* Pd4InGa3Sn4 (P-43m): DFT-PBEsol B_0 97 GPa
* Ta₂V₃N₅ (P6̄m2): PET-OMat-S (machine-learned potential) B_0 333 GPa
* Al₃InN₄ (P4̄3m): DFT-r2SCAN B_0 191 GPa
* Sc2FeRuIn2 (Amm2): DFT-PBEsol B_0 119 GPa